DFT results

## K2AgFeF6 [#225], uniaxial strain ε = +2% along [111]
DFT-r2SCAN results
remark: not the ground state
largest local magnetic moment (spin contribution): 4.234 μB

## Sb2STe2 [#160], under an applied pressure of 3 GPa
PBE+D3(BJ) results
relative change in volume ΔV/V0: -5.621 %